{"compound": "MoNb2N3", "space_group": "Cm", "method": "r2SCAN meta-GGA", "electron-phonon coupling constant λ": 0.526, "electron MFP at 300 K [nm]": 5.029}
{"compound": "ordered Sn0.5Ge0.5", "space_group": "No. 53", "system": "under uniaxial strain of +2% in the [010] direction, other dimensions fixed", "method": "BLYP", "theoretical energy band gap [eV]": 0.00}
{"compound": "Ba4SbBiO", "space_group": "No. 107", "method": "PET-OMAD-S (machine-learned potential)", "incompressibility [GPa]": 31}
{"compound": "CaSe2", "space_group": "No. 15", "method": "AM05", "theoretical minimum direct band gap [eV]": 0.201}
{"compound": "Ba2InAuAs2", "space_group": "No. 187", "method": "SevenNet-0 (machine-learned potential)", "c44 [GPa]": 7.52, "Poisson's ratio (Hill)": 0.413, "longitudinal wave velocity of the polycrystalline aggregate [km s⁻¹]": 2.498, "polycrystalline transverse sound velocity [km s⁻¹]": 0.961, "θ_D from elastic constants [K]": 103.7}
{"compound": "Al4GeO8", "space_group": "C2/m", "system": "+2% uniaxial strain along [100], other dimensions held", "method": "GGA-PBEsol", "remark": "without LO-TO splitting", "highest optical phonon frequency at Γ [cm-1]": 865}
{"compound": "germanium ditelluride (GeTe2)", "space_group": "No. 60", "system": "+4.5% shear deformation between [100] and [001]", "method": "GGA-PBEsol", "E_strain [meV per atom]": 3.925, "τ [GPa]": 0.995}
{"compound": "Cd3Hg3Se2Te3S", "space_group": "Cm", "method": "GGA-PBEsol", "mean atomic volume [A^3/atom]": 30.7}
{"compound": "Li3VS3Se", "space_group": "No. 160", "method": "GGA-PBEsol", "mean atomic volume [A^3/atom]": 26.2}
{"compound": "Ni2AuIn", "space_group": "P4/mmm", "system": "on the lattice of Pd2AuIn", "method": "optPBE-vdW", "remark": "doubtful", "Fermi velocity averaged over the Fermi surface [10⁵ m/s]": 2.442}
{"compound": "Ti3Mg2", "space_group": "No. 166", "system": "-1.6% isotropic strain within the (0001) plane", "method": "EAM (force field)", "lowest ω_opt(Γ) (< 0 if imaginary) [cm-1]": 169.2}
{"compound": "Pd4SnBi", "space_group": "F-43m", "system": "on the lattice of Ag4SnBi", "method": "r2SCAN meta-GGA", "average nearest-neighbour interatomic distance [Å]": 2.984, "average Pd-site bond length (6 nearest neighbors) [Å]": 2.822}
{"compound": "KCa2InCl6", "space_group": "R3", "method": "r2SCAN meta-GGA", "lowest ω_opt(Γ) (< 0 if imaginary) [cm-1]": 41.21, "orientationally averaged electronic relative permittivity ε_r,∞": 2.897, "directionally averaged long-wavelength refractive index": 1.702, "double refraction (n_e − n_o)": -0.020}
{"compound": "Zr2Ti2Se3S5", "space_group": "No. 8", "method": "r²SCAN+D3(BJ)", "remark": "doubtful: the cells may differ in a second way, such as a distortion that only some of them made, so their differences needn't come from the stated change", "theoretical energy band gap [eV]": 0.32}
{"compound": "Fe2CoGe", "space_group": "No. 123", "method": "HSE06 hybrid DFT", "mean density of states in a window of roughly ±0.2 eV centred on E_F [states/eV per atom]": 0.268, "spin polarization near E_F [%]": -13.20, "G_Hill [GPa]": 71.65, "modulus of elasticity (Hill average) [GPa]": 181.9, "c11 [GPa]": 182.7, "c12 [GPa]": 101.5}
{"compound": "K2CdSnCl6", "space_group": "No. 148", "method": "GGA-PBEsol", "incompressibility [GPa]": 28}